When Na2NiRh2S6 in C2/m is calculated with r2SCAN, the distance to the next valence band is 0.07 eV. We ran r2SCAN on vanthoffite Na6Mg(SO4)4 and found that its distance to the next valence band is 0.00 eV. When C20H13I in R-3 is calculated with r2SCAN+rVV10, the distance to the next valence band is 0.00 eV. When CsBa2Zn2F9 in R3m is calculated with r2SCAN, the distance to the next valence band is 0.00 eV. When C10H2F4O2S in P-1 is calculated with r2SCAN+rVV10, the distance to the next valence band is 0.09 eV. When Ba5Re3O15Br in P63cm is calculated with r2SCAN, the distance to the next valence band is 0.00 eV. We ran r2SCAN+rVV10 on ordered Hg0.5Zn0.5Te in P-4m2 and found that its distance to the next valence band is 0.00 eV. We ran r2SCAN+rVV10 on C15H11BrO3S in P-1 and found that its distance to the next valence band is 0.02 eV. When K3YSc2Se6 in C2/m is calculated with r2SCAN+rVV10, the distance to the next valence band is 0.00 eV. When KLiHg2Br6 in R-3 is calculated with r2SCAN+rVV10, the distance to the next valence band is 0.00 eV. We ran r2SCAN+rVV10 on Rb2PdBi2 in Cmcm and found that its distance to the next valence band is 0.00 eV. When SrSiAs2 in C2/c is calculated with r2SCAN+rVV10, the distance to the next valence band is 0.00 eV. When RbCdAsF6 in P312 is calculated with r2SCAN, the distance to the next valence band is 2.09 eV. We ran r2SCAN+rVV10 on TlHoSe2 in R-3m and found that its distance to the next valence band is 1.00 eV. When Sr2SnS4 in P21/c is calculated with r2SCAN+rVV10, the distance to the next valence band is 0.00 eV. We ran r2SCAN on Y3AlO6 in Cmc21 and found that its distance to the next valence band is 0.14 eV. We ran r2SCAN+rVV10 on BiCuSnSe3 in P21/m and found that its distance to the next valence band is 0.28 eV. When C14H17ClN2 in P-1 is calculated with r2SCAN+rVV10, the distance to the next valence band is 0.03 eV. When Ca2PdO4 in Pbam is calculated with r2SCAN, the distance to the next valence band is 0.24 eV. When Sr2CePtO6 in P21/c is calculated with r2SCAN, the distance to the next valence band is 0.00 eV. We ran r2SCAN+rVV10 on zinc-blende ZnPo and found that its distance to the next valence band is 0.00 eV. We ran r2SCAN on TlBa2O3Br in P4/nmm and found that its distance to the next valence band is 0.00 eV. When Tl2TbDyS4 in P2/m is calculated with r2SCAN+rVV10, the distance to the next valence band is 0.80 eV. We ran r2SCAN+rVV10 on Cs2MgPo2 in Ibam and found that its distance to the next valence band is 0.14 eV. When silicon(IV) oxide in P213 is calculated with r2SCAN, the distance to the next valence band is 0.00 eV. We ran r2SCAN+rVV10 on Zn(HSeO3)2·4H2O in C2/c and found that its distance to the next valence band is 0.00 eV. When Ba3LaBiS6 in R-3c is calculated with r2SCAN+rVV10, the distance to the next valence band is 0.00 eV. When C15H19NO2S in P-1 is calculated with r2SCAN+rVV10, the distance to the next valence band is 0.04 eV. When Tl2NbOCl5 in I4mm is calculated with r2SCAN+rVV10, the distance to the next valence band is 0.04 eV. We ran r2SCAN on BaTa2V2O11 in R-3m and found that its distance to the next valence band is 0.08 eV. When Ba6ThO8 in Fm-3m is calculated with r2SCAN, the distance to the next valence band is 0.00 eV. When Th(CO3)2 in C2/c is calculated with r2SCAN, the distance to the next valence band is 0.00 eV.